Computed values

With HISS, we obtain for K2GeSeTe (space group P21/m) an electron effective mass of 0.32 m_e.

Calculations on monoclinic LaSr₂SbO₆ (space group C2/m, #12) with DFT (PBEsol) yield an electron effective mass of 0.58 m_e.

Calculations on hexagonal PdCaO₃ (space group P6₃mc, #186) with DFT (PBEsol) (remark: doubtful) yield an electron effective mass of 3.39 m_e.

Calculations on K3BiF6 (space group R3) with SCAN+rVV10 yield an electron effective mass of 1.64 m_e.

With rVV10, we obtain for Hf3SSe5 (space group P31m) an electron effective mass of 0.50 m_e.

Calculations on orthorhombic AlCa₂NO₂ (space group Cmc2₁, #36) with DFT (PBEsol) yield an electron effective mass of 0.36 m_e.

With DFT (PBEsol), we obtain for tetragonal NbTlBa₂O₆ (space group I4/m, #87) an electron effective mass of 0.34 m_e.

With vdW-DF3-opt2, we obtain for monoclinic B₂Al₂NP₃ (space group C2, #5) (remark: doubtful: the gap is so narrow that the bands may be inverted) an electron effective mass of 0.27 m_e.

Calculations on tetragonal TiCdBaSe₄ (space group P4/nbm, #125) with DFT (PBEsol) yield an electron effective mass of 1.47 m_e.

Calculations on SrCu2SiS4 (space group I-42m) with r2SCAN meta-GGA (remark: doubtful) yield an electron effective mass of 0.51 m_e.

With r2SCAN meta-GGA, we obtain for ScZnInO4 (space group Imma) an electron effective mass of 0.30 m_e.

Calculations on CsAlTe2 (space group Ama2) with DFT (PBEsol) yield an electron effective mass of 0.62 m_e.

With HSE06 hybrid DFT, we obtain for cubic Zn₃BeS₄ (space group P4̄3m, #215) an electron effective mass of 0.24 m_e.

Calculations on YBi3O4Se2 (space group Amm2) with DFT (PBEsol) (remark: doubtful) yield an electron effective mass of 0.58 m_e.

Calculations on tetragonal Zn₂CdBe₂Te₅ (space group I4̄m2, #119) with r2SCAN meta-GGA yield an electron effective mass of 0.20 m_e.

With vdW-DF2, we obtain for monoclinic Ga₄SrS₇ (space group C2/c, #15) an electron effective mass of 0.27 m_e.

With HISS, we obtain for trigonal GaY₂Sc₃N₆ (space group P3m1, #156) an electron effective mass of 0.53 m_e.

Calculations on orthorhombic Ca₄SbCl₅ (space group Immm, #71) with optB86b-vdW (remark: doubtful) yield an electron effective mass of 0.44 m_e.

With PBEsol+D3(BJ), we obtain for trigonal AlGa₂P₂As (space group P3m1, #156) an electron effective mass of 0.35 m_e.

With r2SCAN meta-GGA, we obtain for Sr2ZnAsSb (space group P21/m) an electron effective mass of 0.52 m_e.

With DFT (PBEsol), we obtain for K2PtS2 (space group Cmc21) an electron effective mass of 0.71 m_e.

With r2SCAN meta-GGA, we obtain for monoclinic Ga₂SSe₂ (space group Cc, #9) an electron effective mass of 0.21 m_e.

With r2SCAN meta-GGA, we obtain for monoclinic Ag₃SiF₇ (space group Cm, #8) an electron effective mass of 0.68 m_e.

With r²SCAN+rVV10, we obtain for rhombohedral NiCdC₂O₆ (space group R3̄, #148) (remark: doubtful) an electron effective mass of 6.43 m_e.

With r2SCAN meta-GGA, we obtain for trigonal IrLiCs₂Br₆ (space group P3̄m1, #164) (remark: doubtful) an electron effective mass of 1.22 m_e.

With DFT-LDA, we obtain for hexagonal GaY₂Al₃N₆ (space group P6̄m2, #187) an electron effective mass of 0.21 m_e.

Calculations on monoclinic ZnCd₂MgS₄ (space group Pm, #6) with r2SCAN meta-GGA yield an electron effective mass of 0.20 m_e.

With DFT (PBEsol), we obtain for CdZn2In2O6 (space group R3m) an electron effective mass of 0.12 m_e.

Calculations on hexagonal IrLiS₂ (space group P6₃/mmc, #194) with DFT (PBEsol) yield an electron effective mass of 0.41 m_e.

With HSE06+D3(BJ), we obtain for monoclinic AuAgBr₃Cl (space group Cc, #9) an electron effective mass of 0.73 m_e.

With HSE06 hybrid DFT, we obtain for monoclinic Al₃In₃As₅Sb (space group Cm, #8) an electron effective mass of 0.08 m_e.

Calculations on Hf2SnS6 (space group C2/m) with rVV10 yield an electron effective mass of 0.63 m_e.